r2SCAN+rVV10 predicts that 4-atom Mn cluster on a free-standing MoS₂ monolayer with 1/16 of the top-layer S atoms removed (most stable of the structures adsorbed flat) (remark: its magnetic state differs between methods; the flat form isn't level) has a shortest Mn-Mn distance in the cluster of 2.51 Å, a shortest adsorbate–S(surface) distance of 2.40 Å, a Bader charge transfer from the cluster to the support (positive when the cluster loses electrons) of 2.03 e, a Hirshfeld-partitioned net spin moment on the supported cluster of 0.4 μB and a binding energy of the cluster to the surface, relative to the free cluster in the same frozen geometry (positive if bound) of 6.26 eV.